Computed values

| crystal | case | method | remark | result |
|---|---|---|---|---|
| β-Si3N4(0001) with 6.0 NH2 and 6.0 NH per nm² | reaction N-H* + [Cu(iPr-amd)]2 → N-Cu2(iPr-amd)* + HiPr-amd (first ligand exchange; iPr-amd = N,N'-diisopropylacetamidinato), 1.50 nm² cell | r2SCAN+rVV10 | - | zero-point correction to the adsorption energy before reaction 0.00 eV; zero-point correction to the reaction energy (from the separated reactants to the separated products) 0.00 eV |
| hydroxylated α-Al2O3(0001), with 15.3 bridging OH per nm² | reaction O-H* + Ir(acac)3 → O-Ir(acac)2* + Hacac (first ligand exchange), 1.37 nm² cell | r2SCAN+rVV10 | a bond of the adsorbed molecule has already changed; a structure isn't fully relaxed | zero-point correction to the adsorption energy before reaction -0.03 eV |
| bare rutile SnO2(110) | ligand transfer O* + TiF4 → O-TiF3* + F*, which hands F to a top Sn atom (originally bonded to 5 O), 1.29 nm² cell | r2SCAN+rVV10 | sensitive to the slab's thickness | zero-point correction to the adsorption energy before reaction 0.04 eV; zero-point correction to the reaction energy (from the separated reactants to the product) 0.03 eV |
| Si(110), with one H on each top Si atom | etch step F2(g) → F (on the site's neighbour Si) + F (on the site's own Si), with the surface's Si-Si parted (the first reaction of F2 near the Si-Si back bond of (*Si)(*SiH)SiF2; once the site has reacted with 1 HF), 1.25 nm² cell | r2SCAN+rVV10 | - | zero-point correction to the adsorption energy before reaction 0 eV; zero-point correction to the reaction energy (from the separated reactants to the product) 0.11 eV |
| Ge(111) terminated with one F per outermost Ge atom | etch step (*Ge)GeF3 + HCl(g) → *GeH + GeClF3(g) (HCl breaking the last Ge-Ge back bond; once the site has reacted with 2 F2), 1.25 nm² cell | r2SCAN+rVV10 | an adsorbed atom starts beneath the surface | zero-point correction to the adsorption energy before reaction 0.06 eV |
| clean (110) surface of GaP | etch step XeF2(g) → F (on 1 Ga) + XeF (near the surface, with no covalent bond to it) (XeF2 breaking its Xe-F bond), 1.25 nm² cell | r2SCAN+rVV10 | - | zero-point correction to the adsorption energy before reaction 0 eV; zero-point correction to the reaction energy (from the separated reactants to the product) -0.02 eV |
| otherwise adsorbate-free AlN(10-10) surface | reaction SiH4(g) + NH2* → NH(SiH3)* + H2(g) (exchange with a surface group; the two bonds swap partners) at a surface Al atom, a neighbouring N bears H, 1.23 nm² cell | r2SCAN+rVV10 | - | zero-point correction to the adsorption energy before reaction 0.15 eV |